Q: What does r2SCAN+rVV10 give for La3AlCrSe7 (No. 1)?
A: The mean on site force constant (La) is 103 N/m, the mean on site force constant (Al) is 181 N/m, the mean on site force constant (Cr) is 90 N/m and the mean on site force constant (Se) is 101 N/m.